Au4Cu (I4/mmm)
functional: LDA
DOS within ~0.2 eV of E_F: 0.306 states/eV per atom

Tl4As3Bi (P-43m)
functional: PBEsol
DOS within ~0.2 eV of E_F: 0.149 states/eV per atom
G_Hill: 13.93 GPa
VRH Young's modulus: 37.53 GPa
elastic stiffness coefficient c11: 53.46 GPa
elastic stiffness coefficient c12: 34.61 GPa
elastic stiffness coefficient c44: 18.10 GPa

Sr2IrPtN2 (Pmmm)
functional: r2SCAN
DOS within ~0.2 eV of E_F: 0.280 states/eV per atom
ħω_p (directional average): 5.167 eV
direction-averaged resistivity scaling figure of merit (ρ_0λ): 15.45 10⁻¹⁶ Ω m²

Pt (platinum), +1% strain applied along the [111] axis
functional: r2SCAN+rVV10
DOS within ~0.2 eV of E_F: 1.742 states/eV per atom
mean Fermi velocity ⟨v_F⟩: 4.317 10⁵ m/s
ħω_p (directional average): 8.991 eV
ħω_p,ab: 9.124 eV
intraband plasma frequency ω_p (E ∥ c): 8.718 eV
direction-averaged resistivity scaling figure of merit (ρ_0λ): 3.554 10⁻¹⁶ Ω m²
experimental value: unstrained Pt (Fm-3m): plasma energy = 6.6 eV (300 K, infrared Drude fit); unstrained Pt (fcc, Fm-3m): plasma energy = 5.15 eV (optical)